DFT results

| compound | space group | system | functional | remark | result |
|---|---|---|---|---|---|
| Al5FeSc | P4/mmm | Os_Fe, 1 out of 4 | LDA | - | density of states within about 0.4 eV of the Fermi energy 0.416 states/eV per atom |
| W8Mo | I4/mmm | neutral Mo-on-W antisite (next to 2 Mo and 6 W), 27-atom cell, W-rich | r2SCAN+SOC | - | ΔEf 0.01 eV |
| Al2GaN3 | - | (010) surface slab, around 14 Å thick, {110} surface in the parent cubic setting | AM05 | - | computed bandgap 2.56 eV |
| Ga4CaO7 | C2/c | Sn_Ga (site 1 of 2), 1 out of 8 | LDA | - | computed largest energy gap near the Fermi level 2.262 eV; computed HOMO-LUMO energy gap ΔEHL 0.000 eV |
| BaCa4TeSe4 | C2/m | - | r2SCAN+SOC | doubtful: it includes the strain energy of another functional's geometry | alloy formation enthalpy from the C2/m parent compounds BaCa4Te5 and BaCa4Se5 8.981 meV atom⁻¹ |
| Al2GeSe | I-42d | (110) slab, 4.1 Å slab | HSE06 | - | computed minimum direct energy gap 2.084 eV |
| Sn2Ag2SiGeSe8 | C2 | - | LDA | doubtful: it includes the strain energy of another functional's geometry | alloy formation enthalpy from the I-4 parent compounds AgSnSiSe4 and AgSnGeSe4 0.103 meV atom⁻¹ |
| MgY2Zn3Cd | Cm | - | PBEsol | - | polycrystalline longitudinal elastic wave velocity vl 4.354 km s⁻¹; vt (polycrystal) 2.372 km s⁻¹; Debye temperature derived from elastic moduli 288.3 K |